Calculated properties

Compound & Space group & Case & Theory & Result \\
\hline
ordered Mg0.5Hg0.25Cd0.25S & No. 121 & - & r²SCAN & static εr 9.3 \\
Ga2GeTe & I-42d & - & r2SCAN+rVV10 & percentage lattice strain Δa/a at 1% volume dilatation 0.34; Δc/c (%) per 1% ΔV/V 0.32 \\
stillwellite-type calcium borophosphate & - & positive charge carriers (holes) & r2SCAN+SOC & S (900 K, doping 1e+18 cm⁻³) 749 uV/K; S (900 K, doping 1e+19 cm⁻³) 550 uV/K; S (900 K, doping 1e+20 cm⁻³) 351 uV/K; S (900 K, doping 1e+21 cm⁻³) 146 uV/K \\
Mo2Ga2C & P63/mmc & - & r²SCAN & heat of formation -0.15 eV/atom \\
KAlF4 (potassium aluminium tetrafluoride) & No. 123 & n-type conduction & r2SCAN+SOC & S (300 K, doping 1e+18 cm⁻³) -417 uV/K; S (300 K, doping 1e+19 cm⁻³) -225 uV/K; S (300 K, doping 1e+20 cm⁻³) -75 uV/K \\
Ca4FeO5 & No. 12 & at 300 K & r2SCAN+U & phonon frequency below which 50% of the heat is carried 65 cm⁻¹; phonon frequency below which 90% of the heat is carried 261 cm⁻¹ \\
Co3Ni & No. 194 & - & r²SCAN & percentage lattice strain Δa/a at 1% volume dilatation 0.33; Δc/c (%) per 1% ΔV/V 0.34 \\
As2SeS2 & No. 14 & at 300 K & r2SCAN+rVV10 & median group velocity of heat-carrying phonons along the direction of highest thermal conductivity 1.6 km/s; median lifetime of phonons carrying heat along the best-conducting direction 16 ps \\